{"formula": "Mo2GaB", "sg": "P63/mmc", "case": "(11-20) surface, 6.2 Å film", "xc": "DFT (r2SCAN)", "E_vac − EF [eV]": 4.07}
{"formula": "Ag1 Y3 Zn2", "sg": "No. 123", "case": "(101)-oriented surface, 10.1 Å thick film", "xc": "DFT (PBEsol)", "E_vac − EF [eV]": 3.37}
{"formula": "Hf1 Ir2 Sc1", "case": "(100) surface slab, ~9 Å thick ({110} of the parent cubic lattice), outermost Ir replaced by Pt", "xc": "MS1", "E_vac − EF [eV]": 3.97}
{"formula": "Ca1 Fe1 Ge2 Ir1", "sg": "No. 119", "case": "(100)-oriented surface, 6.1 Å thick film", "xc": "DFT (PBEsol)", "E_vac − EF [eV]": 4.10}
{"formula": "Ge1 Sb1 V1", "case": "(100) surface slab, film thickness ~7 Å, plane indexed on the ordered lattice", "xc": "hybrid DFT (HSE06)", "E_vac − EF [eV]": 4.20}
{"formula": "V2CGe", "sg": "P63/mmc", "case": "(11-20) surface, 4.5 Å film", "xc": "HSEsol", "E_vac − EF [eV]": 4.34}
{"formula": "Nb1 Ta1 V1 W1", "case": "(110) surface slab, thickness ≈ 11 Å, Ti substituted for the outermost Nb", "xc": "DFT (r2SCAN)", "E_vac − EF [eV]": 4.73}
{"formula": "Sc3GeTe2", "sg": "Fddd", "case": "(001) surface, 18.0 Å film", "xc": "r2SCAN+SOC", "E_vac − EF [eV]": 3.70}
{"formula": "Ga4 La1 Pd1", "sg": "No. 63", "case": "(110)-oriented surface, 12.5 Å thick film", "xc": "BEEF-vdW", "E_vac − EF [eV]": 3.67}
{"formula": "B1 Ir2 Zn2", "sg": "No. 127", "case": "(100)-oriented surface, 8.5 Å thick film", "xc": "DFT (r2SCAN)", "E_vac − EF [eV]": 4.33}
{"formula": "ordered Zr0.5Ti0.5SeTe", "case": "As-on-Te substitution (site 4 of 4) in a sheet, 1 of 12 replaced", "xc": "DFT (r2SCAN)", "E_vac − EF [eV]": 5.37}
{"formula": "Au1 Ga2 Sc3", "sg": "No. 123", "case": "(110)-oriented surface, 4.8 Å thick film", "xc": "hybrid DFT (HSE06)", "E_vac − EF [eV]": 3.94}